Simulation summary

* MgPt₃O₆ (Cmmm): DFT (r2SCAN) B/G 2.70, longitudinal sound velocity vL 5.50 km s⁻¹, shear wave velocity 2.74 km s⁻¹, mean sound velocity vm 3.07 km s⁻¹, TD 409 K, minimum lattice thermal conductivity κ_min 1.2 W/(m·K)
* Y₆WTe₂ (P6̄2m): r2SCAN+rVV10 (remark: metallic, and in good metals electrons carry most of the heat) B/G 1.74, longitudinal sound velocity vL 4.03 km s⁻¹, shear wave velocity 2.30 km s⁻¹, mean sound velocity vm 2.56 km s⁻¹, TD 252 K, minimum lattice thermal conductivity κ_min 0.52 W/(m·K)
* NdS₂ (P2₁/c): DFT (r2SCAN) B/G 1.86, longitudinal sound velocity vL 5.14 km s⁻¹, shear wave velocity 2.88 km s⁻¹, mean sound velocity vm 3.21 km s⁻¹, TD 340 K, minimum lattice thermal conductivity κ_min 0.77 W/(m·K)
* Yb₂Ga (Pnma): DFT (r2SCAN) (remark: metallic, and in good metals electrons carry most of the heat) B/G 1.72, longitudinal sound velocity vL 2.73 km s⁻¹, shear wave velocity 1.56 km s⁻¹, mean sound velocity vm 1.74 km s⁻¹, TD 175 K, minimum lattice thermal conductivity κ_min 0.37 W/(m·K)